ordered Hf0.5Zr0.5Pd2 [Cmmm]
functional: LDA
remark: doubtful: it includes the strain energy of another functional's geometry
mixing enthalpy with respect to I4/mmm HfPd2 and I4/mmm ZrPd2: 0.095 meV per atom